First-principles data

a vacant O site with 2 N occupying 2 adjacent O sites, near the amorphous HfO2/amorphous In2O3 interface (5.4 Å from interface 1 on the amorphous HfO2 side) was studied in DFT-r2SCAN (remark: one site in one model; a nearby site is lower; a lower state of another sort isn't counted; includes a wider rearrangement of the stack; the same calculation in HSE06 missed its lab check), where its (+3/+2) charge transition level above the VBM of amorphous In2O3 equals 0.13 eV.